DFT results

PBEsol gives a 6-atom Ni cluster on the bare m-HfO2(-111) surface (without surface reaction) (remark: the same calculation in r2SCAN+rVV10 missed its lab check; the flat form isn't level) an energy of the heaped or upright form less the flat-lying form of -0.81 eV.